Computed values

[TASK on r²SCAN geometries] 3C-SiC (F-43m) with As on 1.56% of the C sites (7.6×10²⁰ cm⁻³), periodic array of neutral dopants, at the undoped r2SCAN lattice, no spin-orbit coupling (remark: the same calculation in HSE06 missed its lab check): calculated energy gap change of the dopant-free host with an equal number of excess electrons in a homogeneous neutralizing background = -0.023 eV, m*_opt (undoped host + jellium, same electron concentration) = 0.321 m0, Drude plasma frequency of the pristine host with the same electron concentration and a uniform compensating background = 1.80 eV
[HSE06 on r²SCAN geometries] 4H-SiC (P63mc) with P on 6.25% of the Si sites (3.0×10²¹ cm⁻³), periodic array of neutral dopants, site beside 4 C (quasi-cubic), at the undoped r2SCAN lattice, site symmetry 3m, no spin-orbit coupling (remark: this method missed its lab check; another form is close in energy, and other methods may prefer it): calculated energy gap change of the dopant-free host with an equal number of excess electrons in a homogeneous neutralizing background = -0.092 eV, m*_opt (undoped host + jellium, same electron concentration) = 0.482 m0, Drude plasma frequency of the pristine host with the same electron concentration and a uniform compensating background = 2.94 eV